Hf₆Ge₇Se₇ (#38) was studied in r2SCAN+rVV10, where its net magnetic moment equals 0.00 μB per atom. Sc23SbTe12S24 (Pmm2) was studied in HSEsol, where its net magnetic moment equals 0.00 μB per atom.